r2SCAN gives K2Se3 (Cmc21) a low-frequency dielectric constant of 8.
r²SCAN+rVV10 predicts that NaZnCrO4(OH) (P212121, No. 19) has a cell volume per atom of 11 Å³/atom.
r²SCAN+rVV10 gives Cs3AlP2 (Ibam) an E_f of -0.6 eV/atom.
r2SCAN predicts that ThTiO4 (I41/amd, No. 141) has a ρ of 6.38 g/cm^3, an energy above the lowest-energy combination of other phases of 33 meV/atom and an E_coh per atom of 7.39 eV/atom.
rev-vdW-DF2 predicts that Bi3TeI (R3m, No. 160) has a cell volume per atom of 38 Å³/atom.
r2SCAN predicts that La2MnGaO6 (C2/m) has a net spin moment of 0.0 μ_B/atom.
r²SCAN+rVV10, averaged at 300 K predicts that vacancy-ordered double perovskite rubidium hexachlorozirconate has an average effective mass of holes of 1.98 mₑ.
r²SCAN+rVV10 predicts that UZrO5 (Cmcm) has an E_f of -3.4 eV/atom.
r2SCAN gives Na3Sm2(BO3)3 (Ima2, No. 46) a high-frequency relative permittivity of 3.00, a lowest optical phonon frequency ω_opt(Γ) of 69 1/cm, an ω_max(Γ) with LO–TO splitting of 1398 1/cm and a mean wavenumber of the polar vibrational modes of 106 1/cm.
linear response in PBEsol predicts that MgAg2Zn (Fm-3m, No. 225) has an electron-phonon coupling constant λ of 0.31.
vdW-DF3-opt2 gives SrAgCl (P4/nmm) an E_f of -1.4 eV/atom.
Boltzmann equation in PET-MAD (on a structure that the potential relaxed and DFT didn't) gives KNaS (P4/nmm) (temperature: 300) a phonon MFP at 50% of cumulative κL at 300 K from the Boltzmann transport equation with an MLIP of 9.7 nm.
isotropic Eliashberg theory in PBEsol predicts that platinum digermanide (Fm-3m, No. 225) has a superconducting Tc within the isotropic approximation to Eliashberg theory of 2.4 K.
r²SCAN+rVV10 predicts that MgAl4O7 (R-3, No. 148) has a cell volume per atom of 13 Å³/atom.
r²SCAN+rVV10 predicts that BaPTe3 (P21/c) has a lowest optical phonon frequency ω_opt(Γ) of 38 1/cm and an ω_max(Γ) with LO–TO splitting of 400 1/cm.
r2SCAN gives PdBe2 (I4/mmm, No. 139) a net spin moment of 0.0 μ_B/atom.